First-principles data

1. Fe3Co4 intermetallic, thin (001)-oriented layer, about 10 Å thick ({100} on the underlying cubic axes), with Pd for the outermost Co: DFT-r2SCAN work function 4.79 eV
2. titanium arsenide (Ti2As) (Pnma, no. 62), (001) slab, 12.2 Å film: DFT-PBEsol work function 4.04 eV